{"formula": "gas-phase dissociative electron attachment e⁻ + MnCp(CO)2(N2) → Mn(CO)2(N2)⁻ + Cp", "xc": "B2GP-PLYP-D3(BJ)//ωB97X-D3(BJ)", "remark": "not checked against measurements; the double hybrid and the other functionals disagree; a ground state's spin is unsure", "0 K thermochemical limit for the reaction [eV]": 5.26}
{"formula": "Hf-site Al near the a-HfO2/a-Al2O3 interface", "case": "z = 5.5 Å into a-HfO2 (z = 0 at interface 2), bonding neighbors: 6 O", "xc": "r2SCAN", "remark": "one site in one model; a metastable level in HSE06; the glass itself may hold the carrier; the same calculation in HSE06 missed its lab check", "(0/-1) charge transition level above the VBM of amorphous HfO2 [eV]": 0.20}
{"formula": "a-In–Ga–Zn–O with cation ratio In:Ga:Zn = 1:2:1", "case": "O atom (neighbours Zn at 1.94 Å (which has 4 O), Ga at 1.99 Å (4 O), In at 2.10 Å (4 O), Zn at 2.11 Å (5 O); 2.41 Å from the defect) at an O vacancy (charge +2; the missing O was bonded to 1 In, 1 Ga and 1 Zn; nearest metals Zn at 2.5 Å, In at 2.8 Å, Ga at 2.9 Å, Ga at 3.2 Å and Zn at 3.3 Å)", "xc": "r2SCAN", "remark": "such values missed their lab check; a learned potential made the glass; the sign means little, as η is near 1", "C_Q (e²qQ/h) of ¹⁷O [MHz]": 1.86, "quadrupolar asymmetry parameter η_Q": 0.96}
{"formula": "W substituting for one Al atom in the outermost atomic layer of Al-terminated NiAl(100)", "xc": "RPBE on rescaled rev-vdW-DF2 geometries", "remark": "the same calculation in rev-vdW-DF2 missed its lab check on pure metals; the clean slab may be magnetic", "W-for-Al substitution energy vs. solid tungsten and aluminum [eV]": 2.57}
{"formula": "amorphous Ga-Zn-O with Ga:Zn = 1:1", "case": "Ga atom (bonded to 4 O at 1.77 to 1.90 Å), non-defective cell, melt-quench realization 4", "xc": "r2SCAN", "remark": "such values missed their lab check; a learned potential made the glass", "⁷¹Ga quadrupole coupling constant (C_Q) [MHz]": -26.1, "quadrupolar asymmetry parameter η_Q": 0.79}
{"formula": "O_i near SiO2 on polar-face 4H-SiC (model 3)", "case": "0.7 Å into the amorphous SiO2 from interface 1, the Si face, (0001), of 4H-SiC against SiO2, bonded to 1 C + 1 Si at charge +2, bonded to 2 Si at charge -2", "xc": "r2SCAN", "remark": "one site in one model; the same calculation in HSE06 missed its lab check", "effective correlation energy U_eff at charge state +1 [eV]": -0.15}
{"formula": "gas-phase dissociative electron attachment e⁻ + Ti(OMe)4(OMe2) → Ti(OMe)4⁻ + Me2O", "xc": "B2GP-PLYP-D3(BJ)//ωB97X-D3(BJ)", "remark": "not checked against measurements", "0 K thermochemical limit for the reaction [eV]": 0.24}
{"formula": "wurtzite Al0.67Sc0.33N(0001) film sandwiched between two Pt(111) electrodes under short-circuit boundary conditions", "case": "8 cation planes thick, ordered alloy with zigzag chains of the rarer cation, fcc Pt strained to fit the film, abrupt single-domain model, with Ru in place of the metal of the electrode's first plane at its top interface, at the top electrode", "xc": "r2SCAN+rVV10", "remark": "this method missed its lab check; an electrode reconstructed; includes any change in the interface's bonding", "change in electron Schottky barrier height on polarization reversal (P away from minus toward the electrode) [eV]": -0.23, "effective screening length [Å]": -0.009}
{"formula": "ferroelectric orthorhombic hafnium dioxide", "case": "Ti on the Hf site, charge -1, spin 1/2, about C1 symmetry, nucleus: Ti with 7 O at 2.03 to 2.39 Å, part of the defect and with the most spin", "xc": "HSE06", "remark": "not checked against measurements; the electron may be partly the host's own", "quadrupole coupling constant eQV_zz/h for titanium-47 [MHz]": 59.0, "electric field gradient asymmetry parameter": 0.75}
{"formula": "rutile titania", "sg": "P4_2/mnm", "case": "Ti vacancy, net spin moment: 0 μB for charge -2, 1 μB for charge -3, metastable defect configuration for charge -3", "xc": "HISS", "remark": "one charge is never the lowest (negative U); depends on the cell's size; such values missed their lab check", "Franck–Condon relaxation energy in charge state -2 after a vertical transition from charge state -3 [eV]": 1.12, "mean number of phonons emitted (Huang–Rhys factor) on relaxing in charge state -2 from the charge -3 geometry": 15, "effective phonon energy ħΩ in charge state -2, along the -2/-3 configuration coordinate [meV]": 69, "effective phonon energy ħΩ in charge state -3, along the -2/-3 configuration coordinate [meV]": 64}
{"formula": "trisilylamine adsorbed on bare β-Si3N4(0001)", "case": "not dissociated, surface concentration 0.67E14 cm-2", "xc": "ωB97M-V//r2SCAN+rVV10", "remark": "not checked against measurements; the surface is metastable, as it has a lower form; at best metastable, as a reacted form is lower in r2SCAN+rVV10", "E_ad (negative values indicate attraction to the surface) [eV]": -2.56}
{"formula": "oxidative attack of peracetic acid on the Si–Ge bond of SiF3–Ge(GeH3)3 (a cluster mimicking SiGe) in aqueous medium", "case": "stepwise oxidative pathway, 1 M etchant, 3 added explicit waters", "xc": "ωB97M-V/SMD//B3LYP-D4", "remark": "this method missed its lab check; ωB97M-V's barriers for Ge and SiGe are far above those from measured etch rates", "effective activation Gibbs energy at 25 °C (maximum rise above the lowest preceding minimum, reactants included) [kJ/mol]": 53.5, "common logarithm of the transition-state theory (TST) rate per bond per second in 1 molar etchant at 25 °C": 3.4, "log10 k_Eyring (second order, per bond, k in L mol⁻¹ s⁻¹, dilute limit, 25 °C)": 3.4}
{"formula": "amorphous In-Ga oxide (In:Ga = 1:2)", "case": "O atom (bonded to 1 In and 2 Ga; 3.76 Å from the defect) at an O vacancy (charge 0; the missing O was bonded to 1 In and 2 Ga; nearest metals Ga at 1.7 Å, In at 1.8 Å, Ga at 2.4 Å, Ga at 3.4 Å and Ga at 3.4 Å)", "xc": "r2SCAN", "remark": "such values missed their lab check; a learned potential made the glass; it may ionize in a larger cell", "C_Q (e²qQ/h) of ¹⁷O [MHz]": 5.30, "quadrupolar asymmetry parameter η_Q": 0.36}
{"formula": "polar orthorhombic (Pca21) ZrO2 with Zn on 3.12% of the cation sites and compensating vacancies on 1.56% of the O sites", "case": "(001) film at 0% biaxial strain, one quasi-random Zr31ZnO63 cell, uniform polarization reversal with oxygen crossing the cation planes, through Pbcm", "xc": "HSE06 on r2SCAN+rVV10 geometries", "remark": "not checked against measurements", "barrier height for polarization switching [meV per formula unit]": 156.6}
{"formula": "InP (indium(III) phosphide)", "case": "O-O pair (O_P–O_P), charge +1, spin 1/2, about Cs symmetry, nucleus: P with 4 In at 2.56 to 2.57 Å, 6.65 Å from the atom with the most spin, mean of 2 alike", "xc": "DD-PBE0 on HSE06 geometries", "remark": "this charge is never the stable one", "local spin population from Voronoi analysis [electrons]": 0.011}
{"formula": "interstitial O near the SiO2/Al0.25Ga0.75N interfaces on both polar faces", "case": "0.5 Å into the amorphous SiO2 from interface 2, the N face, (000-1), of Al0.25Ga0.75N against SiO2, bonded to 2 Si at charge 0, bonded to 1 Ga + 1 Si at charge -2", "xc": "HSE06", "remark": "one site in one model; its depth differs with its charge", "M_tot (spin) for charge state -2 [μ_B]": 0.00, "nearest-neighbor distance of the O atom, to Si, charge state -2 [Å]": 1.615, "Q(O) from IAO analysis, charge state -2 [e]": -0.89}